Simulation summary

fluorine incorporated in place of oxygen in an amorphous In-Zn-O network (In-to-Zn ratio of 1 to 5), Fermi level at the conduction-band minimum, relative to ½F2 and ½O2 | HISS (remark: a learned potential made the glass; not checked against measurements; some of its traps are shallow in r2SCAN, and may ionise in a larger cell) | standard deviation over sites of the formation energy (charge -1): 0.64 eV
an O vacancy in amorphous In-Zn oxide (In:Zn = 2:1), Fermi level at the conduction band minimum, against ½O2 | r2SCAN meta-GGA (remark: a learned potential made the glass; not checked against measurements; some of its traps are shallow in r2SCAN, and may ionise in a larger cell) | standard deviation over sites of the formation energy (charge 0): 0.40 eV
hydrogen interstitial (H_i) in amorphous Ga-Zn oxide with Ga:Zn = 1:5, E_F at the CBM, referenced to ½H2 | HSE06 hybrid DFT (remark: a learned potential made the glass; not checked against measurements) | standard deviation over sites of the formation energy (charge +1): 0.27 eV | standard deviation over sites of the formation energy (charge -1, counting only the hydride at -1): 0.31 eV
Cl occupying the oxygen site in underdense a-InGaZnO4 (ρ = 5.24 g cm⁻³), Fermi level at the conduction-band minimum, relative to ½Cl2 and ½O2 | HSE06 (relaxed in HSE06) (remark: a learned potential made the glass; not checked against measurements; some of its traps are shallow in r2SCAN, and may ionise in a larger cell) | standard deviation over sites of the formation energy (charge -1): 0.48 eV
O vacancy in amorphous In–Ga–Zn–O with a cation ratio In:Ga:Zn of 5:1:6, E_F at the CBM, referenced to ½O2 | HSE06 (relaxed in HSE06) (remark: a learned potential made the glass; not checked against measurements) | standard deviation over sites of the formation energy (charge +2): 0.60 eV
chlorine-on-oxygen substitutional defect in amorphous indium-gallium-zinc oxide (In:Ga:Zn molar ratio of 10:1:1), Fermi level at the conduction-band minimum, relative to ½Cl2 and ½O2 | DD-PBE0 (remark: a learned potential made the glass; not checked against measurements; the sites that gave a value needn't be typical; some sites trap no further electrons; some of its traps are shallow in r2SCAN, and may ionise in a larger cell) | standard deviation over sites of the formation energy (charge -1): 0.58 eV
interstitial Cl in amorphous In-Ga-Zn oxide (In:Ga:Zn = 1:1:4), Fermi level at the conduction band minimum, against ½Cl2 | HSE06 (relaxed in HSE06) (remark: a learned potential made the glass; not checked against measurements) | standard deviation over sites of the formation energy (charge -1): 0.28 eV
interstitial H in amorphous In-Ga-Zn-O with an In:Ga:Zn atomic ratio of 4:2:3, E_F at the CBM, referenced to ½H2 | r2SCAN meta-GGA (remark: a learned potential made the glass; not checked against measurements) | standard deviation over sites of the formation energy (charge +1): 0.17 eV | standard deviation over sites of the formation energy (charge -1, counting only the hydride at -1): 0.42 eV